DFT results

compound & case & method & remark & NQCC C_Q for Ga-71 [MHz] & quadrupolar asymmetry parameter η$_{Q}$ \\
\hline
low-density a-InGaZnO$_{4}$ (ρ = 4.75 g/cm³) & Ga atom (neighbours O at 1.82, 1.82 and 1.91 Å; H at 1.58 Å; nearest metal Zn at 2.96 Å; 1.58 Å from the defect) at an O vacancy holding one H (charge +1; as H on metal; the missing O was bonded to 1 In, 2 Ga and 1 Zn; nearest metals Ga at 1.9 Å, Ga at 2.2 Å, In at 2.3 Å, Zn at 2.5 Å and Ga at 3.0 Å) & LAK on r2SCAN geometries & such values missed their lab check; a learned potential made the glass & 17.1 & 0.56 \\